Computed values

- low-density amorphous InGaZnO4 (4.75 g/cm³), O atom (neighbours Ga at 1.84 Å (which has 4 O), In at 2.10 Å (4 O), In at 2.15 Å (6 O); 2.65 Å from the defect) at an O vacancy (charge 0; the missing O was bonded to 1 In, 1 Ga and 2 Zn; nearest metals Zn at 2.1 Å, Ga at 2.2 Å, In at 2.3 Å, Zn at 2.4 Å and Zn at 3.0 Å): r2SCAN (remark: not checked against measurements; a learned potential made the glass; with the core hole its sign may differ) initial-state O 1s binding-energy shift (relative to its element's mean in the defect-free film) 0.12 eV, initial-state O 1s binding-energy shift (relative to the same atom without the defect) -0.45 eV